DFT results

Task: estimate the rVV10 result for the (100) TiSiNbGe3 surface in C2, no. 5 (8.6-Å-thick slab) (remark: doubtful: it includes the strain energy of another functional's geometry).
Answer: surface energy 1.5 J/m²

Task: estimate the PBEsol result for the (101) Zr4PtAg surface in P4/mmm, no. 123 (9.5-Å-thick slab).
Answer: density of states within about 0.2 eV of the Fermi level 0.868 states/eV per atom

Q: What does MACE-MPA-0 (machine-learned potential) give for a neutral vacant Cl site (Va_Cl) in LuSb2O4Cl in P4/mmm, no. 123 (pure-element reservoirs, 32-atom supercell)?
A: The defect formation energy is 2.5 eV.

Task: estimate the v2-sregTM result for F at the O position (F_O) (next to 3 Ir) in MoIr3O8 in R-3, no. 148 (1 of 16 replaced).
Answer: density of states within about 0.4 eV of the Fermi level 0.381 states/eV per atom